Task: estimate the PBEsol result for the $\mathrm{Y_{Pt}}$ defect in niggliite (PtSn) (1 in 16).
Answer: density of states within about 0.4 eV of the Fermi level 0.423 states/eV per atom

Q: What does r²SCAN+D3(BJ)-ATM give for the (11-20) K$_2$Na$_2$HgAs$_2$ surface (R-3m) (8.0 Å film)?
A: The surface energy is 0.37 J/m².

Q: What does HSE06 give for the (001) SrMg$_2$Rh surface (Cmcm) (4.0 Å film) (remark: doubtful: the k-mesh, or the interpolation on it, may be too coarse)?
A: The work function is 3.35 eV.

Task: estimate the r²SCAN+SOC result for the (110) In$_3$Te surface (P4/mmm) (11.1 Å film) (remark: doubtful).
Answer: density of states within about 0.2 eV of the Fermi level 0.333 states/eV per atom